Calculated properties

1. a-Si3N4 with 4.3 NH2/nm² and 4.3 NH/nm², reaction N-H* + Ir(MeCp)(chd) → N-Ir(chd)* + MeCpH (Ir(MeCp)(chd) = (1,3-cyclohexadiene)(methylcyclopentadienyl)iridium), 1.16 nm² slab cell, gas phase at 10 Pa: transition-state theory on HSE06-D3(BJ)//r2SCAN+rVV10 (remark: r2SCAN+rVV10 missed its lab check on sticking probabilities; a higher saddle may lie on the way; its edge-sharing tetrahedra may be unusually reactive; one patch of a glass that a learned potential made; the slab has a lower form) Arrhenius activation energy of the reaction from the adsorbed state (250 °C) 1.86 eV, log10 of the rate constant of the reaction from the adsorbed state in s⁻¹ (250 °C) -6.0, log10 of the reaction probability per collision (250 °C) -14.9